DFT results

formula; case; method; remark; mean chlorine–silver ICOHP for added chlorine that is 5-fold coordinated by silver and sits over 0.6 Å below at least one of those atoms [eV]; average ICOBI(Cl–Ag) (added Cl bound to 5 Ag, one or more of which sit over 0.6 Å above it)
Ag(111) surface carrying 20.8 adsorbed chlorine atoms per nm², with no termination before adsorption; simulation cell with a 0.86 nm² cross-section parallel to the surface; r2SCAN+rVV10; "a rebuilt layer, which a real surface needn't reach; from a provisional projection"; -0.65; 0.10